rev-vdW-DF2 predicts that solid Gd(C5HMe4)3 (C5HMe4 has SMILES Cc1c(C)c(C)[cH-]c1C) (molecular crystal, R-3 symmetry, primitive-cell Z = 2, hypothetical structure with the Y analogue as template) (remark: this method missed its lab check on differences between like compounds; this functional's sublimation energies depend on the pseudopotentials) has a static sublimation energy (no vibrations) of 153.2 kJ/mol, a sublimation enthalpy at 298 K of 149.0 kJ/mol, an energy to separate the crystal into unrelaxed molecules of 157.5 kJ/mol and an energy change of a free molecule on relaxing from its shape in the crystal of -4.2 kJ/mol.
PBE0-D4//rev-vdW-DF2 predicts that solid V(C16H22Si2) (C16H22Si2 has SMILES C[Si](C)(c1ccccc1)[Si](C)(C)c1ccccc1) (molecular solid crystallizing in Pnma with 4 formula units in the primitive cell) (remark: the same calculation in rev-vdW-DF2 missed its lab check on differences between like compounds) has a static sublimation energy (no vibrations) of 111.2 kJ/mol, a sublimation enthalpy at 298 K (estimated as the static energy minus 2RT) of 106.2 kJ/mol and a D4 dispersion part of the static sublimation energy of 121.7 kJ/mol.
PBE0-D4//rev-vdW-DF2 predicts that solid Sn(C10H20NO3)(OtBu) (C10H20NO3 has SMILES CC(C)([O-])CN(CC[O-])CC(C)(C)[O-]) (molecular solid, space group: P21/c, formula units per primitive cell: 8) (remark: the same calculation in rev-vdW-DF2 missed its lab check on differences between like compounds) has a static sublimation energy (no vibrations) of 114.4 kJ/mol, a sublimation enthalpy at 298 K (estimated as the static energy minus 2RT) of 109.4 kJ/mol and a D4 dispersion part of the static sublimation energy of 106.8 kJ/mol.
rev-vdW-DF2 predicts that the sublimation Zn4(C7H14NO2)4(Me)4(s) → Zn4(C7H14NO2)4(Me)4(g) (C7H14NO2 has SMILES CC(C)N(C(=O)[O-])C(C)C) (molecular solid, SG P41, 4 f.u./primitive cell) (remark: this method missed its lab check on differences between like compounds; this functional's sublimation energies depend on the pseudopotentials) has a static sublimation energy (no vibrations) of 174.5 kJ/mol, a sublimation enthalpy at 298 K (estimated as the static energy minus 2RT) of 169.5 kJ/mol, an energy to separate the crystal into unrelaxed molecules of 191.7 kJ/mol and an energy change of a free molecule on relaxing from its shape in the crystal of -17.2 kJ/mol.
PBE0-D4//rev-vdW-DF2 gives the sublimation 1/2 Os2(C5H4Me)2(CO)4(s) → OsC8H7O2(g) (molecular crystal, P21/c symmetry, primitive-cell Z = 2, hypothetical structure with the Ru analogue as template) (remark: the same calculation in rev-vdW-DF2 missed its lab check on differences between like compounds) a static sublimation energy (no vibrations) of 196.9 kJ/mol and a sublimation enthalpy at 298 K of 191.6 kJ/mol.
PBE0-D4//rev-vdW-DF2 predicts that solid C8H24B2N2 (SMILES CC(C)(C)[NH+]1[BH2-][NH+](C(C)(C)C)[BH2-]1) (molecular crystal, space group Pbca, Z = 4) (remark: the same calculation in rev-vdW-DF2 missed its lab check on differences between like compounds) has a static sublimation energy (no vibrations) of 80.6 kJ/mol, a sublimation enthalpy at 298 K of 76.4 kJ/mol and a D4 dispersion part of the static sublimation energy of 78.5 kJ/mol.
r2SCAN-D4//rev-vdW-DF2 predicts that solid Ga(iPr-guan)2H (molecular crystal, space group P21/c, 4 formula units per primitive cell, hypothetical packing copied from the Al analogue) (remark: the same calculation in rev-vdW-DF2 missed its lab check on differences between like compounds) has a static sublimation energy (no vibrations) of 117.4 kJ/mol, a sublimation enthalpy at 298 K (estimated as the static energy minus 2RT) of 112.5 kJ/mol and a D4 dispersion part of the static sublimation energy of 84.4 kJ/mol.
r2SCAN+rVV10//rev-vdW-DF2 gives the sublimation In2(tBu)4(C2H6NO)2(s) → In2(tBu)4(C2H6NO)2(g) (C2H6NO has SMILES CN(C)[O-]) (molecular crystal, P-1 symmetry, primitive-cell Z = 2, hypothetical structure with the Ga analogue as template) (remark: the same calculation in rev-vdW-DF2 missed its lab check on differences between like compounds; the real compound may be bridged, and far less volatile) a static sublimation energy (no vibrations) of 149.8 kJ/mol and a sublimation enthalpy at 298 K (estimated as the static energy minus 2RT) of 144.8 kJ/mol.
r2SCAN+rVV10//rev-vdW-DF2 predicts that solid Zr(C6H6NO)2(OiPr)2 (C6H6NO has SMILES Cc1cccc([O-])n1) (molecular crystal, P21/c symmetry, primitive-cell Z = 8, hypothetical structure with the Ti analogue as template) (remark: the same calculation in rev-vdW-DF2 missed its lab check on differences between like compounds) has a static sublimation energy (no vibrations) of 138.2 kJ/mol and a sublimation enthalpy at 298 K (estimated as the static energy minus 2RT) of 133.2 kJ/mol.
r2SCAN-D4//rev-vdW-DF2 gives solid Ir(C12H15Si)(cod) (C12H15Si has SMILES C[Si](C)(C)[c-]1ccc2ccccc21) (molecular crystal, space group Pbca, 8 formula units per primitive cell, hypothetical packing copied from the Co analogue) (remark: the same calculation in rev-vdW-DF2 missed its lab check on differences between like compounds) a static sublimation energy (no vibrations) of 117.5 kJ/mol, a sublimation enthalpy at 298 K (estimated as the static energy minus 2RT) of 112.5 kJ/mol and a D4 dispersion part of the static sublimation energy of 85.3 kJ/mol.
r2SCAN-D4//rev-vdW-DF2 gives the sublimation 1/2 La2(C2H12B2N)6(s) → LaB6C6H36N3(g) (C2H12B2N has SMILES [BH3-][N+]([BH3-])(C)C) (molecular crystal, space group Pna21, 4 formula units per primitive cell, hypothetical packing copied from the Y analogue) (remark: the same calculation in rev-vdW-DF2 missed its lab check on differences between like compounds) a static sublimation energy (no vibrations) of 110.7 kJ/mol and a sublimation enthalpy at 298 K (estimated as the static energy minus 2RT) of 105.8 kJ/mol.
r2SCAN-D4//rev-vdW-DF2 predicts that solid Hf(C12H24N3)2Cl2 (C12H24N3 has SMILES CC(C)N=C([N-]C(C)C)N1CCCCC1) (molecular crystal, P-1 symmetry, primitive-cell Z = 2, hypothetical structure with the Ti analogue as template) (remark: the same calculation in rev-vdW-DF2 missed its lab check on differences between like compounds) has a static sublimation energy (no vibrations) of 155.8 kJ/mol, a sublimation enthalpy at 298 K (estimated as the static energy minus 2RT) of 150.8 kJ/mol and a D4 dispersion part of the static sublimation energy of 100.2 kJ/mol.
rev-vdW-DF2 predicts that the sublimation Cu3(C9H15N2)3(s) → Cu3(C9H15N2)3(g) (C9H15N2 has SMILES CC(C)c1cc(C(C)C)[n-]n1) (molecular solid, space group: P21/c, formula units per primitive cell: 4) (remark: this method missed its lab check on differences between like compounds; this functional's sublimation energies depend on the pseudopotentials) has a static sublimation energy (no vibrations) of 201.8 kJ/mol, a sublimation enthalpy at 298 K (estimated as the static energy minus 2RT) of 196.9 kJ/mol, an energy to separate the crystal into unrelaxed molecules of 220.1 kJ/mol and an energy change of a free molecule on relaxing from its shape in the crystal of -18.3 kJ/mol.
rev-vdW-DF2 predicts that solid Mn(C17H23)2 (C17H23 has SMILES CC(C)(C)c1c[c-](C(C)(C)C)c2ccccc12) (molecular crystal, space group P21/c, 4 formula units per primitive cell) (remark: this method missed its lab check on differences between like compounds; this functional's sublimation energies depend on the pseudopotentials) has a static sublimation energy (no vibrations) of 160.6 kJ/mol, a sublimation enthalpy at 298 K (estimated as the static energy minus 2RT) of 155.6 kJ/mol, an energy to separate the crystal into unrelaxed molecules of 165.7 kJ/mol and an energy change of a free molecule on relaxing from its shape in the crystal of -5.1 kJ/mol.
PBE0-D4//rev-vdW-DF2 gives the sublimation Ga2(C11H23NO3)2(Me)2(s) → Ga2(C11H23NO3)2(Me)2(g) (C11H23NO3 has SMILES COCCN(CC(C)(C)[O-])CC(C)(C)[O-]) (1-formula-unit primitive cell of a hypothetical P-1 molecular crystal, packed as in the analogous Al compound) (remark: the same calculation in rev-vdW-DF2 missed its lab check on differences between like compounds) a static sublimation energy (no vibrations) of 164.8 kJ/mol, a sublimation enthalpy at 298 K of 157.9 kJ/mol and a D4 dispersion part of the static sublimation energy of 185.2 kJ/mol.
r2SCAN+rVV10//rev-vdW-DF2 gives the sublimation 1/2 Ga2(C4H11OSi)2(CH2SiMe3)4(s) → GaC12H33OSi3(g) (C4H11OSi has SMILES C[Si](C)(C)C[O-], CH2SiMe3 has SMILES C[Si](C)(C)[CH2-]) (molecular solid, space group: P-1, formula units per primitive cell: 2) (remark: the same calculation in rev-vdW-DF2 missed its lab check on differences between like compounds) a static sublimation energy (no vibrations) of 179.7 kJ/mol and a sublimation enthalpy at 298 K of 174.7 kJ/mol.